DFT results

Crystal, Space group, Case, Method, Remark, Result, experimental value
PmCu2BS4, I-42m, (101) surface, r²SCAN, -, surface formation energy 0.66 J m⁻², -
GaSiPN4 (10-10), R3, -, r²SCAN, may be polar, surface formation energy 2.48 J m⁻², -
In2Ga3O6N, Imm2, -, r²SCAN, -, bulk modulus 93 GPa, -
Ti11Ge4Si, I422, -, r²SCAN, -, formation energy from the elements -0.56 eV per atom, -
magnesium fluoride (MgF2), Pa-3, -, r²SCAN, -, density ρ 3.44 g/cm3; E_compound − E_competing phases 57 meV per atom; atomisation energy per atom 4.93 eV per atom, "MgF2 (P42/mnm): cohesive energy 4.91 eV per atom (heats of formation); MgF2 (sellaite, P42/mnm): density 3.177 g/cm³ (X-ray)"
TaVW5Re, R3m, -, r²SCAN, -, atomic volume 15.6 A^3/atom, -
KFePtO4, P2/m, -, r2SCAN+U, -, atomic volume 14.5 A^3/atom, -
CaCeNb2O8, C2, -, r²SCAN, -, total magnetic moment per atom 0.00 μB/atom, -
AgCdBeInTe4, I-4, -, r²SCAN, -, total magnetic moment per atom 0.00 μB/atom, -
CsBa2I5, Cmcm, temperature: 300, "Boltzmann equation in PET-MAD, on a structure that the potential relaxed and DFT didn't", -, "phonon ⟨Γ/ω⟩ at 300 K (MLIP, BTE) 7.04 %", -
Rb4Au3Br, Cmcm, -, G₀W₀@r2SCAN, -, offset of the lowest direct bandgap above the fundamental bandgap in one-shot GW before excitonic corrections 0.00 eV, -
BaMgNiP2O8, R3, temperature: 300, "Boltzmann equation in PET-OMat, on a structure that the potential relaxed and DFT didn't", -, off-diagonal share of the lattice thermal conductivity at 300 K in an MLIP-based BTE calculation 9.70 %; MLIP-BTE ratio of four-phonon to total scattering for heat-conducting modes at T = 300 K 6.4 %; phonon MFP at 50% of cumulative κL at 300 K from the Boltzmann transport equation with an MLIP 9.4 nm; 300 K lattice thermal conductivity (LTC) along a from the Peierls–Boltzmann equation using a machine-learned potential 3.43 W m⁻¹ K⁻¹; lattice thermal conductivity along the b axis at 300 K from the Boltzmann transport equation with a machine-learning potential 3.43 W m⁻¹ K⁻¹; κL along c at 300 K (MLIP-BTE) 1.31 W m⁻¹ K⁻¹, -